formula, space group, functional, remark, result
In2 O7 V2, C2/m, r2SCAN+U, -, "thermal-conductivity-weighted median phonon mean free path Λ_50 at 300 K (Boltzmann transport, r2SCAN with Hubbard U) 27.0 nm; r2SCAN+U BTE 4ph share of heat-carrying phonon scattering at T = 300 K 7.3 %"
ZrSnF6, P2/c, G₀W₀@r2SCAN, -, "fast impact-ionisation onset E_onset (electrons, G0W0) 8.75 eV; computed G0W0 band gap used for the impact ionization rates 6.72 eV; onset energy of fast impact ionization for holes (G0W0) 20.2 eV; hot-electron lifetime 15 eV above the conduction band edge (G0W0) 1.62 fs"
HfSnO4, P2/c, r2SCAN, -, max. AOFM for longitudinal acoustic waves 2.26 10⁻¹⁵ s³/kg; largest Brillouin scattering figure of merit n⁷p²/ρv 14.9 10⁻⁹ m² s/kg; mean refractive index change per unit pressure -1.48 10⁻³ per GPa; maximum stress-optic coefficient 9.26 per TPa
Pd13Se2, P-1, r2SCAN, -, ratio of the second-largest to the largest principal plasma energy 0.95; solar absorptance of a flat surface 33 %; visible light transmission (VLT) at 10 nm film thickness 23 %; plasmonic quality factor −ε_1/ε_2 at 633 nm 0.47; reflectance (633 nm) 65 %; absolute reflectance anisotropy between polarizations at 633 nm 2 points
Li3 Lu1 P2, P-3m1, r2SCAN, -, formation energy from the elements -1.12 eV per atom
In2Si2O7, C2/m, HSE06, -, formation energy from the elements -2.35 eV per atom
Li4 O12 Ti5, C2/c, HSE06, -, formation energy from the elements -2.95 eV per atom
Al1 In1 Pd2, P4/mmm, r2SCAN, -, bulk modulus K 146 GPa
Mg1 N3 Ta2, P6_3/mcm, r2SCAN, -, shear modulus 220.3 GPa; elastic modulus 529 GPa
Na2TeO3, P21/c, r2SCAN, -, bulk modulus K 40 GPa
Cs1 H3 Mn1, R-3m, r2SCAN, the magnetic order is undecided, net magnetization 0.00 Bohr magnetons per atom
Cu1 Mg1 Y4, F-43m, r2SCAN, -, "RMS Fermi velocity v_F,rms 1.10 10⁵ m/s; plasma frequency along the a axis 1.13 eV; Drude plasma frequency for E ∥ b 1.13 eV; plasma energy along the c direction 1.13 eV"